When the gas-phase dissociation CrCpF → CrF + Cp is calculated with r²SCAN-D4//ωB97X-D3(BJ) (remark: not checked against measurements), the BDE(0 K) is 2.99 eV.

When substitutional yttrium on the tin site in tetragonal rutile SnO2 (Q = +1, S = 1, pseudo-C2v symmetry) is calculated with HSE06 hybrid DFT, the sum of O atomic spin populations is 2.04 electrons, the sum of Sn atomic spin populations is -0.03 electrons and the sum of Y atomic spin populations is -0.01 electrons.

When Co(CO)2_ad on the CoAl(110) facet terminated by both Al and Co in the presence of 13.2 preadsorbed aluminum atoms per nm² (simulation cell of 0.91 nm² in the surface plane) is calculated with RPBE//rev-vdW-DF2 (remark: the same calculation in rev-vdW-DF2 missed its lab check on clean surfaces), the formation energy relative to Co(s), CH4(g), H2O(g) and H2(g) is 2.25 eV.

We ran r²SCAN+rVV10 on the reaction B-O + HBr → B-Br + H-O of one molecule with one B-O bond in amorphous Si28B6P4O75 (BPSG, 3 B : 2 P : 14 Si) (lowest located in a site search for this bond type) (remark: barely checked against measurements; the glass is a bond-switching model; probably about 0.2 eV too low, to judge by coupled cluster on molecules; the attacked bond doesn't fully break) and found that its transition-state energy relative to the gas-phase molecule and pristine glass is 0.64 eV.